DFT results

| Compound | Space group | Case | Theory | Remark | Result |
|---|---|---|---|---|---|
| MoZrTa2Si2 | Fmm2 | - | r2SCAN | - | mean density of states in a window of roughly ±0.2 eV centred on E_F 0.583 states/eV per atom; polarization-averaged intraband plasma energy 2.978 eV; bulk resistivity × MFP, directional mean 20.09 10⁻¹⁶ Ω m² |
| Y2Pd4SnSi3 | Amm2 | using the Y2Mn4SnSi3 cell parameters | r2SCAN | - | mean density of states in a window of roughly ±0.2 eV centred on E_F 0.587 states/eV per atom |
| NbPdCu4 | F-43m | - | MS1 | - | mean density of states in a window of roughly ±0.2 eV centred on E_F 0.618 states/eV per atom |
| Ta4CN | P-3m1 | - | HSE06 | - | mean density of states in a window of roughly ±0.2 eV centred on E_F 0.295 states/eV per atom; arithmetic mean of the Voigt and Reuss shear moduli 145.2 GPa; aggregate Young's modulus Y (VRH) 372.9 GPa; elastic stiffness c11 490.1 GPa; elastic stiffness c12 166.1 GPa; elastic stiffness c13 193.3 GPa |
| Zr3CuAl3Sn2 | P-62m | - | HSE06 | doubtful: the average over energy may be far from the value at the Fermi level itself, and can even change the other way | mean density of states in a window of roughly ±0.2 eV centred on E_F 0.165 states/eV per atom |
| SrInN | P4/nmm | - | optB86b-vdW | - | mean density of states in a window of roughly ±0.2 eV centred on E_F 0.175 states/eV per atom |
| CaCd3 | Pm-3m | on the lattice of CaIn3 | HSEsol | - | mean density of states in a window of roughly ±0.2 eV centred on E_F 0.479 states/eV per atom; average Fermi velocity 9.057 10⁵ m/s |
| Au2AgCuIn2 | C2 | - | r2SCAN | - | mean density of states in a window of roughly ±0.2 eV centred on E_F 0.248 states/eV per atom; polarization-averaged intraband plasma energy 6.476 eV; bulk resistivity × MFP, directional mean 13.54 10⁻¹⁶ Ω m² |
| L12 TiPd3 | Pm-3m | +3% uniaxial strain along [111], other dimensions held | LAK | doubtful: the average over energy may be far from the value at the Fermi level itself, and can even change the other way | mean density of states in a window of roughly ±0.2 eV centred on E_F 0.681 states/eV per atom; average Fermi velocity 1.998 10⁵ m/s |
| Cu3GeN | Pm-3m | - | MS2 | - | mean density of states in a window of roughly ±0.2 eV centred on E_F 0.432 states/eV per atom |
| Sc3Ru2Tl | P4/mmm | - | PBEsol+SOC | - | mean density of states in a window of roughly ±0.2 eV centred on E_F 0.481 states/eV per atom |
| Ti2PtS4Se2 | P3m1 | - | r²SCAN+D3(BJ) | - | mean density of states in a window of roughly ±0.2 eV centred on E_F 0.139 states/eV per atom |